DFT results

HgBeMg2S4 (space group R3m) by PBEsol -> volume 21.0 Å³ per atom